DFT results

formula, space group, case, method, remark, result
Al, Fm-3m, "(111) cleavage through a layer of interstitial H, 3.63 H atoms/nm² (1 per 4 primitive surface cells), charge-neutral supercell, cleaved between atomic layers 2.30 Å apart", r²SCAN, -, "change in relaxed ideal work of fracture per H atom (energy at the new surface minus that in the bulk, negative if embrittling) -0.63 eV; relative change in relaxed work of separation with respect to the pure crystal -19.5 %"
Rh, Fm-3m, "(111) cleavage through a layer of interstitial H, 4.0 H atoms/nm² (1 per 4 primitive surface cells), charge-neutral supercell, cleaved between atomic layers 2.19 Å apart", PBEsol on rescaled r2SCAN geometries, may be of another magnetic state, "change in relaxed ideal work of fracture per H atom (energy at the new surface minus that in the bulk, negative if embrittling) -0.80 eV; relative change in relaxed work of separation with respect to the pure crystal -10.5 %"
SiC, P63mc, "cleavage through a sheet of interstitial H in the (0001) plane, 4H polytype, 12.2 H per nm² or 1 per primitive cell of the plane, neutral cell, cut between atomic planes 1.89 Å apart, with Si outermost on one side and C on the other", r2SCAN+rVV10 on r2SCAN geometries, not checked against measurements; may depend on the slab's thickness; the guests by themselves already part the crystal, "change in relaxed ideal work of fracture per H atom (energy at the new surface minus that in the bulk, negative if embrittling) -3.62 eV; relative change in relaxed work of separation with respect to the pure crystal -95.2 %; relaxed cleavage energy (sum over both faces) 0.358 J m-2"